DFT results

Within HSE06 + SOC, holes in InAlAs2 (R3m) is found to have a Seebeck coefficient at 900 K (doping 1e+18 per cm³) of 604 μV/K, a Seebeck coefficient at 900 K (doping 1e+19 per cm³) of 409 μV/K, a Seebeck coefficient at 900 K (doping 1e+20 per cm³) of 232 μV/K and a Seebeck coefficient at 900 K (doping 1e+21 per cm³) of 99 μV/K.

Within r2SCAN+U, Mg6MnO8Zn (P4/mmm) (at 300 K) is found to have a frequency below which heat is carried in 100 nm grains (50%) of 147 cm-1 and a frequency below which heat is carried in 100 nm grains (90%) of 369 cm-1.

Within r²SCAN, PtSnSe (Pca21) (at 300 K) is found to have a lattice thermal conductivity (a) of 9.8 W/(m K), a lattice thermal conductivity (b) of 8.5 W/(m K) and a lattice thermal conductivity (c) of 11 W/(m K).

Within r2SCAN + SOC, GeHg2Se4 (I-4) (remark: The undoped crystal's own electrons and holes change the coefficient by 10 μV/K or more up to 10¹⁹ per cm³ at 900 K, and the second set's often at heavier doping and lower temperature too. Those values hang on the gap, and on giving electrons and holes the same relaxation time. r2SCAN usually makes a gap too narrow. HSE06 gives these bands a gap of 1.14 eV) is found to have a undoped Seebeck coefficient (a, 600 K) of -453 μV/K, a undoped Seebeck coefficient (a, 900 K) of -301 μV/K, a undoped Seebeck coefficient (c, 600 K) of -441 μV/K and a undoped Seebeck coefficient (c, 900 K) of -294 μV/K.

Within r²SCAN, Cl2O7Sm2Ta2 (C2/m) is found to have a highest polar longitudinal frequency of 916 cm-1.

Within r2SCAN + SOC, electrons in Zn3(BO3)(PO4) (Cm) is found to have a Seebeck coefficient at 900 K (doping 1e+18 per cm³) of -533 μV/K, a Seebeck coefficient at 900 K (doping 1e+19 per cm³) of -336 μV/K and a Seebeck coefficient at 900 K (doping 1e+20 per cm³) of -154 μV/K.

AsO4Pr (I41/a) (at 300 K) was studied in r²SCAN, where its lattice thermal conductivity equals 8.3 W/(m K), its isotopically pure lattice thermal conductivity equals 8.3 W/(m K), its lattice thermal conductivity in 100 nm grains equals 5.4 W/(m K), its lattice thermal diffusivity equals 3.5 mm²/s, its isochoric heat capacity equals 2.37 MJ/(m³ K) and its heat capacity weighted anharmonic linewidth percent of frequency equals 1.2.

CSiV3 (Cmcm) was studied in r²SCAN, where its thermal expansion at 300 K (a) equals -0.2 ppm/K, its thermal expansion at 300 K (b) equals 15.6 ppm/K and its thermal expansion at 300 K (c) equals 5.8 ppm/K.